When a W dopant on a Ti site (site 1 of 2) in rhombohedral Ti2NbMo3N6 (titanium niobium molybdenum nitride) (R3) (1-in-8 replacement) is calculated with r²SCAN+SOC, the N(E) within ~0.4 eV of EF is 0.356 states/eV per atom.
We ran DFT (r2SCAN) on La2Sc4As2S (Cm) and found that its B0 is 57 GPa.
When an As dopant on a Bi site in hexagonal Ti4C3Bi (P63/mmc) (x_As = 12.5%) is calculated with hybrid DFT (HSE06), the N(E) within ~0.4 eV of EF is 0.354 states/eV per atom.
When monoclinic Sn4BiAs2 (tin bismuth arsenide) (C2/m) is calculated with BEEF-vdW, the N(E) within ~0.4 eV of EF is 0.396 states/eV per atom.
When Ag2HfS2Se (C2/m) is calculated with hybrid DFT (HSE06), the average distance from Se to its 6 nearest neighbors is 2.876 Å.
When the (100) facet of orthorhombic InTaO4 (indium tantalum oxide) (Cmmm) (10.1 Å thick film) is calculated with hybrid DFT (HSE06), the γ_surf is 2.43 J m-2.
When monoclinic In2Al2AsSb3 (C2) is calculated with DFT (r2SCAN), the average distance from In to its 4 nearest neighbors is 2.787 Å and the average distance from Al to its 4 nearest neighbors is 2.625 Å.
When monoclinic SrCa5S6 (strontium calcium sulfide) (C2/m) is calculated with r²SCAN+D3(BJ)-ATM, the harmonic mean of the directional hole effective masses is 0.525 m0.
We ran PET-MAD-S 1.6 (machine-learned potential) on trigonal intermetallic ZrRh3Zn2 (P-3m1) and found that its Voigt–Reuss–Hill shear modulus is 73.15 GPa, its E_VRH is 192.8 GPa, its elastic stiffness constant C11 is 284.2 GPa, its elastic stiffness constant C12 is 130.9 GPa, its elastic stiffness constant C13 is 117.0 GPa and its elastic stiffness constant C33 is 290.4 GPa.
We ran hybrid DFT (HSE06) on a neutral Se monovacancy (site 4 of 4) in orthorhombic W2MoVSe8 (tungsten molybdenum vanadium selenide) (Pmm2) (24 atoms/cell) (remark: doubtful: the cells may be in different spin or electronic states, so their differences needn't come from the stated change) and found that its N(E) within ~0.4 eV of EF is 0.098 states/eV per atom.
We ran vdW-DF-cx on an Ag dopant on a Cu site in orthorhombic MgCuO2 (magnesium copper oxide) (Cmme) (1-in-8 replacement) and found that its N(E) within ~0.4 eV of EF is 0.278 states/eV per atom.
We ran DFT (PBEsol) on tetragonal intermetallic La14InAl (P4/mmm) and found that its N(E) within ~0.4 eV of EF is 1.344 states/eV per atom.
When the (10-10) surface of InBiO2 (P63/mmc) (11.6 Å film) is calculated with hybrid DFT (HSE06) (remark: doubtful: it includes the strain energy of another functional's geometry), the γ_surf is 0.57 J m-2.
When monoclinic intermetallic WAl3 (C2/m) is calculated with DFT (r2SCAN), the N(E) within ~0.4 eV of EF is 0.154 states/eV per atom.
We ran hybrid DFT (HSE06) on neutral Sn on the Mn site in cubic intermetallic TiMnIrSn (F-43m) (32 atoms/cell) (remark: doubtful: the moment doesn't fit the electron count, so bands are partly filled on this k-mesh) and found that its net magnetic moment of the simulation cell (spin only) is 0.750 μ_B and its largest local spin magnetic moment μ_spin is 0.108 μ_B.
When monoclinic TaNbS4 (tantalum niobium sulfide) (C2/m) is calculated with PET-OMat-S (machine-learned potential) (remark: doubtful: it includes the strain energy of another functional's geometry), the ΔE_mix vs. P63/mmc TaS2 and P63/mmc NbS2 is -1.898 meV per atom.
We ran DFT (PBEsol) on the (10-10) facet of trigonal intermetallic Rh2Ni (P-3m1) (9.1 Å thick film) and found that its N(E) within ~0.2 eV of EF is 1.673 states/eV per atom, its spin polarisation near the Fermi level is -18.50 % and its largest local spin magnetic moment μ_spin is 0.716 μ_B.
We ran DFT (r2SCAN) on cubic Ga15NiSb16 (gallium nickel antimonide) (I-43m) and found that its lattice parameter a is 12.21 Å.
We ran HSEsol+SOC on monoclinic AlGa4P3Sb2 (Cm) and found that its theoretical bandgap is 1.09 eV.
When the (010) facet of monoclinic Al2InP2As (Cm) (4.0 Å thick film) is calculated with MVS, the electron affinity is 3.47 eV.
We ran DFT (r2SCAN) on tetragonal intermetallic Mg6InSn (P4/mmm) and found that its lattice parameter a is 4.457 Å and its length of lattice vector c is 8.964 Å.
We ran r²SCAN+SOC on the (100) facet of tetragonal HfZrTa2Si2 (hafnium zirconium tantalum silicide) (I4mm) (5.7 Å thick film) and found that its N(E) within ~0.2 eV of EF is 1.027 states/eV per atom.
We ran DFT (r2SCAN) on a Hf dopant on an Ag site in tetragonal intermetallic Ti2Ag (I4/mmm) (1-in-9 replacement) and found that its N(E) within ~0.4 eV of EF is 0.821 states/eV per atom.
We ran HSE06+D3 on rhombohedral Hf3ZrS8 (hafnium zirconium sulfide) (R-3m) and found that its lattice parameter a is 7.258 Å, its length of lattice vector c is 18.42 Å, its mass density is 5.235 g cm⁻³, its ⟨dNN⟩ is 2.535 Å and its mean interlayer distance is 6.139 Å.
When orthorhombic intermetallic MnRh6Al5 (Cmmm) is calculated with MACE-MPA-0 (machine-learned potential), the frequency of the lowest Γ-point optical mode (negative values denote imaginary frequencies) is 120.0 cm-1.
When tetragonal In2CS (P-4m2) is calculated with PBE0+SOC, the B0 is 90 GPa.
We ran HSEsol on the (10-10) surface of Zr2Si (P-62m) (19.0 Å film) and found that its theoretical bandgap is 0.00 eV. Experimentally, bulk Zr2Si (tetragonal, I4/mcm) has a band gap of 0 eV (metallic, no gap).
When orthorhombic VOBr2 (Immm) is calculated with HISS, the magnetic moment is 0.25 Bohr magnetons per atom.
When the (010) facet of monoclinic SnSi6C (Cm) (3.6 Å thick film) is calculated with rev-vdW-DF2, the theoretical direct band gap is 0.704 eV.
We ran HSE06+D3(BJ) on a neutral Se monovacancy (site 1 of 2) in triclinic ZrSe2Br2 (P-1) (30 atoms/cell) and found that its theoretical maximum gap around the Fermi energy is 2.054 eV and its theoretical energy gap between occupied and unoccupied states is 2.054 eV.
We ran DFT (r2SCAN) on a neutral Co monovacancy in cubic intermetallic Cr3Co (Pm-3n) (32 atoms/cell) and found that its N(E) within ~0.4 eV of EF is 0.955 states/eV per atom, its spin polarisation near the Fermi level is 4.01 %, its net magnetic moment of the simulation cell (spin only) is 17.54 μ_B and its largest local spin magnetic moment μ_spin is 1.446 μ_B.
When rhombohedral MoTi4C4N (R-3m) is calculated with DFT (LDA), the N(E) within ~0.4 eV of EF is 0.339 states/eV per atom.